First-principles data

[r2SCAN] SrAg3 [Pnma]: atomic volume = 24 A^3/atom